Computed values

Hf5Ge3 (space group No. 193), point defect La(Hf) (8-fold site), 1 in every 20 substituted | MACE-MPA-0 (machine-learned potential) | substitutional energy: 2.0 eV
Cs4Fe2O5 (space group No. 15), point defect Ge(Fe), 1 in every 8 substituted | r²SCAN (remark: not the ground state) | total spin moment per cell: 34 μB | highest spin moment of any atom: 3.729 μB
Ba6RhPd (space group C2/m), neutral Pd vacancy, 32-atom cell | r2SCAN+SOC | DOS within ~0.4 eV of E_F: 0.801 states/eV per atom
InNiO3 (space group R3c), (11-20) surface, 5.2 Å film | HISS | ionization energy: 8.1 eV
Sr2Zn5Sn3 (space group No. 35), point defect Ca(Sr) (next to 4 Sn and 12 Zn), 1 in every 6 substituted | BEEF-vdW | DOS within ~0.4 eV of E_F: 0.284 states/eV per atom
Cs4Cu3AgO4 (space group No. 42) | GGA-PBEsol | average volume per atom: 24 Å³/atom
Ta2WMo (space group No. 225), point defect W(Ta)⁰, 32-atom cell, μ_i = μ_i(pure element) | rMS-RPBEl (remark: doubtful: it includes the strain energy of another functional's geometry) | E_form: 0.0 eV
BaCaMn4Bi4 (space group No. 6) | r²SCAN (remark: not the ground state) | formation energy per atom: -0.4 eV/atom
Ti2Pd2InGa (space group No. 187), point defect Mn(Ti), 1 in every 12 substituted | r²SCAN | DOS within ~0.4 eV of E_F: 0.594 states/eV per atom | spin polarization P close to the Fermi level: -2.18 % | total spin moment per cell: 3.826 μB | highest spin moment of any atom: 4.103 μB
Bi2Sb4S4Te5, point defect Sn(Bi) (next to 2 S and 4 Te) in a sheet, 1 in every 4 substituted | GGA-PBEsol | E_vac − E_F: 5.0 eV
Fr3Cu2AgSb2 (space group C2/m) | r²SCAN | bulk modulus K: 18 GPa
(0 0 1)-oriented Zr2TaGe6 surface (space group No. 21), 13.9 Å slab | PET-MAD-S 1.6 (machine-learned potential) | surface energy σ: 1.5 J/m^2
MgZn4 (space group No. 12) | r²SCAN | lattice constant a: 8.736 Å | unit-cell edge length b: 4.047 Å | c-axis length: 6.177 Å
YIrSn (space group Pnma) | DFT-LDA | DOS within ~0.4 eV of E_F: 0.555 states/eV per atom
Cs4AuHCl2 (space group P2/m), O substituting for Cl (site 1 of 2), 1 in 8 | r2SCAN+rVV10 | total spin moment per cell: 1 μB | highest spin moment of any atom: 0.942 μB
Na2ZnSnS4 (space group I-42m) | MACE-MPA-0+D3(BJ) (machine-learned potential) | bulk modulus K: 40 GPa